First-principles data

## CdSe2Sn2Te in P3m1, trigonal, -3% biaxial strain in the (0001) plane
r²SCAN results
wavenumber of the lowest-lying optical phonon at the Brillouin zone centre (negative if imaginary): 51.79 cm^-1

## MoP4TaW2 in C2, monoclinic
r²SCAN results
bulk resistivity at room temperature: 20 μΩ cm

## Br4Cu2Zn in I-42m, tetragonal
r²SCAN results
theoretical bandgap: 1.6 eV

## Cd2O6PY in R-3, rhombohedral
HISS results
wavenumber of the lowest-lying optical phonon at the Brillouin zone centre (negative if imaginary): 70.05 cm^-1